Simulation summary

* Mg6TeSeO12 [R-3]: MACE-MPA-0 (machine-learned potential) elastic Debye temperature θ_D 619.5 K
* perovskite MgGeO3 [Pnma]: DFT (PBEsol) elastic Debye temperature θ_D 740.8 K